Computed values

Ti2CdAu (P4mm) (1 + 1 superlattice) was studied in hybrid DFT (HSE06) (remark: doubtful: it includes the strain energy of another functional's geometry), where its E_form equals -0.22 eV/atom.

Within DFT (r2SCAN), CoIrPt2Cu2 (C2/m) (1 + 1 superlattice) is found to have a magnetic moment per atom of 0.47 Bohr magnetons per atom.

Within PET-OMat-S (machine-learned potential), SnMgSeTe (P63mc) is found to have a mean atomic volume of 32.4 Å3/atom.

CrB-type YGe was studied in hybrid DFT (HSE06), where its mean atomic volume equals 22.6 Å3/atom.

AgCuCoSn (Pmmm) was studied in SevenNet-0 (machine-learned potential) (remark: doubtful: it relaxed to a cell whose proportions differ from the given one's by over 8%), where its mean atomic volume equals 15.5 Å3/atom.

Within DFT (LDA), a 2D form of ZnSnO3 (two layers, parallel, O over Zn) is found to have an adhesion energy between the two layers of 0.745 J/m2.

Within DFT (r2SCAN), SnPbBiSbO4Cl2 (Amm2) (1 + 1 superlattice) is found to have an average nearest-neighbor distance around Bi (CN = 4) of 2.268 Å.

Within AM05, Sc2AlGaN4 (Pm) (1 + 1 superlattice) (remark: doubtful: it includes the strain energy of another functional's geometry) is found to have an E_form of -1.43 eV/atom.

LaBrClI (Pm) (1 + 1 superlattice) was studied in revTPSS, where its directionally averaged hole effective mass (harmonic mean) equals 1.198 m0.

Zr2Fe3W (R-3m) was studied in DFT-PBEsol, where its speed of sound (longitudinal, polycrystalline) equals 5.499 km/s, its isotropic aggregate VS equals 2.755 km/s and its θD^el equals 376.6 K.

Within WC, La2CoNi (P-6m2) (2 + 2 superlattice) (remark: doubtful: it includes the strain energy of another functional's geometry) is found to have an E_form of -0.04 eV/atom.

Cs2AuCuSe2 (C2/m) was studied in PET-OMat-S+D3(BJ) (machine-learned potential), where its K0 equals 16 GPa.

Within hybrid DFT (HSE06), CaGeN (P4/nmm) is found to have a K0 of 89 GPa.

Within EAM (force field), Pd3Pt3Cu4 (P2/c) (2 + 2 superlattice) is found to have a K0 of 172 GPa.

Within rSCAN, Sr2MgH6 (P-3m1) (remark: doubtful: it includes the strain energy of another functional's geometry) is found to have an E_form of -0.54 eV/atom.

Within DFT-PBEsol, Zn2InGaP2O2 (Pm) (2 + 2 superlattice) is found to have an E_form of -0.74 eV/atom.

IrCo2Ni2 (P4/n) (2 + 2 superlattice) was studied in SevenNet-l3i5 (machine-learned potential), where its E_form equals -0.03 eV/atom.

Ba3GeO (Pm-3m) was studied in SevenNet-l3i5 (machine-learned potential), where its K0 equals 38 GPa.

MgCdTe2 (P4/mmm) (1 + 1 superlattice) was studied in DFT-PBEsol, where its electronic DOS in a window of about ±0.4 eV centered on the Fermi energy equals 0.317 states/eV per atom.

Within DFT (r2SCAN), Au2NiRhO4 (R-3m) (2 + 2 superlattice) is found to have an electronic DOS in a window of about ±0.4 eV centered on the Fermi energy of 0.319 states/eV per atom, a degree of spin polarisation around EF of 52.47 % and a highest spin magnetic moment among all atomic sites of 1.180 μB.

La2CuAuIn2Ga4 (Pmm2) (1 + 1 superlattice) was studied in DFT (r2SCAN), where its E_form equals -0.62 eV/atom.

Within rSCAN, HfSc2Au (P4/mmm) (remark: doubtful: it includes the strain energy of another functional's geometry) is found to have an E_form of -0.40 eV/atom.

Within DFT (LDA), CaPbCu4O6 (P21/m) (2 + 2 superlattice) (remark: doubtful: it includes the strain energy of another functional's geometry) is found to have an E_form of -1.18 eV/atom.

Within hybrid DFT (HSE06), Mo2CoCu (Pmm2) (remark: doubtful: it includes the strain energy of another functional's geometry) is found to have an E_form of 0.44 eV/atom.

Sc4Os3Ru3Co2 (R-3m) (1 + 1 superlattice) was studied in optB88-vdW, where its electronic DOS in a window of about ±0.4 eV centered on the Fermi energy equals 1.021 states/eV per atom, its degree of spin polarisation around EF equals -15.12 % and its highest spin magnetic moment among all atomic sites equals 0.561 μB.

Within DFT (r2SCAN), Sr6SnSiO2 (P4/mmm) (2 + 2 superlattice) is found to have a mass per unit volume of 4.430 g cm⁻³, a mean nearest-neighbour distance of 2.747 Å, a cell length a of 5.091 Å, a c lattice constant of 20.38 Å, an average nearest-neighbor distance around Sn (CN = 12) of 3.624 Å and an average nearest-neighbor distance around Si (CN = 12) of 3.578 Å.

Within OFR2, RbScS2 (R3m) is found to have a theoretical bandgap of 2.02 eV.

MnFePtNi3 (Pmmm) (1 + 1 superlattice) was studied in DFT (r2SCAN) (remark: doubtful: it includes the strain energy of another functional's geometry), where its E_form equals -0.12 eV/atom.

Within BEEF-vdW, NaCuMnTeSe (P3m1) (3 + 3 superlattice) is found to have a mean atomic volume of 24.0 Å3/atom.

Within MACE-MPA-0 (machine-learned potential), KRbTiCl5 (Pmmm) (1 + 1 superlattice) is found to have a mean atomic volume of 31.1 Å3/atom.

Cr3Au (Pm-3n) was studied in SevenNet-0 (machine-learned potential), where its K0 equals 183 GPa.

marcasite-type RuN2 was studied in hybrid DFT (HSE06), where its θD^el equals 779.8 K.